Calculated properties

[r²SCAN] Cr7Ge (No. 129): energy of formation = 0.01 eV/atom
[r²SCAN+rVV10] HfP2 (P21/m): energy of formation = -1.01 eV/atom
[r²SCAN+U+rVV10] FeNb2O7 (No. 15): energy of formation = -2.43 eV/atom
[PBEsol] LuFeGe2 (No. 63): energy of formation = -0.46 eV/atom
[r²SCAN+U+rVV10] NiIrCl5 (No. 70): energy of formation = -0.81 eV/atom
[r²SCAN+U] PtVO2 (No. 12): energy of formation = -1.70 eV/atom
[r²SCAN] TcO3 (No. 191): energy of formation = -1.41 eV/atom
[r²SCAN+rVV10] NbIn3Sn (No. 166): energy of formation = -0.10 eV/atom
[r²SCAN] AlTiN (P3m1): energy of formation = -1.33 eV/atom
[r²SCAN+rVV10] RuSiO5 (No. 1): energy of formation = -1.80 eV/atom
[PBEsol] TiMo6Mn (No. 166): energy of formation = -0.04 eV/atom
[r²SCAN] MnFe5B3 (I4/mcm): energy of formation = 0.02 eV/atom
[r²SCAN+U] LaMo2O6 (No. 12): energy of formation = -2.56 eV/atom
[r²SCAN] K5BaNb6O18 (Immm): energy of formation = -2.85 eV/atom
[r²SCAN+U] NbW3O8 (No. 69): energy of formation = -2.19 eV/atom
[r²SCAN+rVV10] PbAu2O3(O2) (P-1): energy of formation = -0.42 eV/atom